Calculated properties

crystal; symmetry; method; remark; result
La2 Mg1 N1 Tl1; P4/mmm, tetragonal; SevenNet-l3i5 (machine-learned potential); -; "isotropic shear modulus μ (Hill approximation) 28.84 GPa; modulus of elasticity (Hill average) 76.05 GPa; elastic modulus C11 127.9 GPa; elastic modulus C12 44.37 GPa; elastic modulus C13 48.52 GPa; elastic modulus C33 94.36 GPa"
Al1 Hf4 In1; P-6m2, hexagonal; MACE-MPA-0 (machine-learned potential); -; "isotropic shear modulus μ (Hill approximation) 53.01 GPa; modulus of elasticity (Hill average) 138.0 GPa; elastic modulus C11 177.8 GPa; elastic modulus C12 102.0 GPa; elastic modulus C13 61.12 GPa; elastic modulus C33 240.0 GPa"
P1 Ta1 Zr1; P-62m, hexagonal; MACE-MPA-0 (machine-learned potential); -; "isotropic shear modulus μ (Hill approximation) 98.22 GPa; modulus of elasticity (Hill average) 253.3 GPa; elastic modulus C11 325.7 GPa; elastic modulus C12 158.1 GPa; elastic modulus C13 135.6 GPa; elastic modulus C33 299.6 GPa"
InGa2AlSb4; P-42m; optB88-vdW; -; "isotropic shear modulus μ (Hill approximation) 23.20 GPa; modulus of elasticity (Hill average) 58.64 GPa; elastic modulus C11 63.28 GPa; elastic modulus C12 30.02 GPa; elastic modulus C13 30.42 GPa; elastic modulus C33 63.87 GPa"
La1 Li1 S1 Te1; R-3m, rhombohedral; PET-OMat-S (machine-learned potential); -; "isotropic shear modulus μ (Hill approximation) 18.01 GPa; modulus of elasticity (Hill average) 47.04 GPa; elastic modulus C11 65.91 GPa; elastic modulus C12 34.17 GPa; elastic modulus C13 27.11 GPa; elastic modulus C33 57.11 GPa"
Al1 As1 Ga3 Sb3; Pm, monoclinic; PBEsol; -; "isotropic shear modulus μ (Hill approximation) 31.01 GPa; modulus of elasticity (Hill average) 78.34 GPa; highest Γ-point phonon frequency of the simulation cell 330.0 1/cm; ΔH_mix relative to Ga3AlSb4 (Amm2) and Ga3AlAs4 (Amm2) 23.77 meV/atom; Poisson's ratio (Voigt–Reuss–Hill average) 0.263; HV (empirical estimate) 4.683 GPa"
Hg2 Mg1 Pb1 S2 Te2; C2, monoclinic; PBEsol; -; "isotropic shear modulus μ (Hill approximation) 8.41 GPa; modulus of elasticity (Hill average) 23.19 GPa; highest Γ-point phonon frequency of the simulation cell 327.2 1/cm; Poisson's ratio (Voigt–Reuss–Hill average) 0.379; polycrystalline longitudinal sound velocity 2.577 km/s; polycrystalline transverse sound velocity 1.138 km/s"
HfZrSi; P63/mmc; PET-OMat-S (machine-learned potential); -; "isotropic shear modulus μ (Hill approximation) 56.61 GPa; modulus of elasticity (Hill average) 147.6 GPa; elastic modulus C11 196.0 GPa; elastic modulus C12 111.2 GPa; elastic modulus C13 76.98 GPa; elastic modulus C33 209.4 GPa"
Cd1 Te7 Zn6; R3m, rhombohedral; Stillinger-Weber (force field); -; "isotropic shear modulus μ (Hill approximation) 20.24 GPa; modulus of elasticity (Hill average) 53.55 GPa; elastic modulus C11 81.77 GPa; elastic modulus C12 37.69 GPa; elastic modulus C13 34.00 GPa; elastic modulus C33 78.51 GPa"
Al3 In1 P2 Sb2; Cm, monoclinic; PET-MAD-S 1.6 (machine-learned potential); -; "isotropic shear modulus μ (Hill approximation) 31.10 GPa; modulus of elasticity (Hill average) 79.68 GPa; highest Γ-point phonon frequency of the simulation cell 385.2 1/cm; Poisson's ratio (Voigt–Reuss–Hill average) 0.281; HV (empirical estimate) 4.696 GPa; polycrystalline longitudinal sound velocity 5.050 km/s"
SrSn2Te3; P-3m1; PET-OMat-S (machine-learned potential); -; "isotropic shear modulus μ (Hill approximation) 21.90 GPa; modulus of elasticity (Hill average) 54.73 GPa; elastic modulus C11 62.89 GPa; elastic modulus C12 17.01 GPa; elastic modulus C13 28.00 GPa; elastic modulus C33 56.12 GPa"
CdZnSi2Sb2P2; C2; SevenNet-l3i5 (machine-learned potential); -; "isotropic shear modulus μ (Hill approximation) 21.81 GPa; modulus of elasticity (Hill average) 58.13 GPa; highest Γ-point phonon frequency of the simulation cell 424.3 1/cm; ΔH_mix relative to CdZnSi2P4 (I-4) and CdZnSi2Sb4 (I-4) 44.96 meV/atom; Poisson's ratio (Voigt–Reuss–Hill average) 0.333; polycrystalline longitudinal sound velocity 4.368 km/s"
As2 Cd1; I4122, tetragonal; PET-OMAD-S (machine-learned potential); -; "isotropic shear modulus μ (Hill approximation) 18.70 GPa; modulus of elasticity (Hill average) 48.74 GPa; elastic modulus C11 46.80 GPa; elastic modulus C12 33.75 GPa; elastic modulus C13 35.65 GPa; elastic modulus C33 80.55 GPa"
Ag1 Cd1 Cu1 S4 Si1; I-4, tetragonal; Hartree-Fock; doubtful: it relaxed to a cell whose proportions differ from the given one's by over 8%; "isotropic shear modulus μ (Hill approximation) 20.98 GPa; modulus of elasticity (Hill average) 54.87 GPa; elastic modulus C11 72.97 GPa; elastic modulus C12 44.04 GPa; elastic modulus C13 34.92 GPa"
Fe2 Ni1 Pd3; C2/m, monoclinic; PET-OMat-S (machine-learned potential); -; "isotropic shear modulus μ (Hill approximation) 94.81 GPa; modulus of elasticity (Hill average) 209.2 GPa; Poisson's ratio (Voigt–Reuss–Hill average) 0.103; polycrystalline longitudinal sound velocity 4.522 km/s; polycrystalline transverse sound velocity 3.008 km/s; elastic Debye temperature θD 417.2 K"
As2 Ba1 Ni1 Ru1; I-4m2, tetragonal; SevenNet-0 (machine-learned potential); doubtful: it relaxed to a cell whose proportions differ from the given one's by over 8%; "isotropic shear modulus μ (Hill approximation) 20.51 GPa; modulus of elasticity (Hill average) 55.93 GPa; elastic modulus C11 115.4 GPa; elastic modulus C12 50.41 GPa; elastic modulus C13 54.98 GPa; elastic modulus C33 75.86 GPa"